First-principles data

θ-TaN(0001), with a full layer of NH in the places of the next N, aniline adsorbed, 0.89 nm² cell / optB88-vdW//r2SCAN+rVV10 (remark: not checked against measurements; a structure isn't fully relaxed; its electronic state is in doubt) / molecular adsorption energy (negative if bound) -0.66 eV
clean TiN(100), H2 adsorbed on a full inhibitor layer of butylamine (bound by BuNH2 → C4H10N* + ½ H2; 5.6 per nm²), 1.78 nm² cell, gas at 10 Pa / transition-state theory on rev-vdW-DF2//r2SCAN+rVV10 (remark: r2SCAN+rVV10 missed its lab check on layers' densities and losses) / log10(equilibrium coverage) of the molecularly adsorbed species at 250 °C, as a fraction of sites and with reactions neglected -10.5